First-principles data

monoclinic K2IrO4 (No. 12) by r2SCAN => shortest interatomic contact 1.824 Å
trigonal MgZrSb2 (10-10) surface (No. 164), 7.1 Å film by r²SCAN+SOC => valence band maximum below the vacuum level 4.71 eV
AlB2-type yttrium diboride (10-11) surface, 6.8 Å film by r2SCAN => electronic density of states near the Fermi level (within about 0.2 eV) 0.388 states/eV per atom
trigonal Ra2SrPo3 (No. 164) by PBEsol => length of lattice vector a 5.023 Å, lattice parameter c 12.33 Å, volumetric mass density 7.193 g/cc, ⟨d_NN⟩ 3.526 Å, shortest interatomic contact 3.436 Å
tetragonal FrRb3Se2 (No. 115), neutral point defect Va_Fr, 24-atom cell, from the pure elements by HSE06 (remark: doubtful: it includes the strain energy of another functional's geometry) => energy of formation 2.68 eV
BeZn2Te3 (Imm2), (100) surface, 10.4 Å film by SevenNet-0 (machine-learned potential) => γ_surf 0.25 J m-2
orthorhombic Ca4Pd3Cu (No. 25) by SOGGA => electronic density of states near the Fermi level (within about 0.4 eV) 0.382 states/eV per atom
orthorhombic MgCd2S3 (100) surface (No. 36), 18.4 Å film by r2SCAN => γ_surf 0.46 J m-2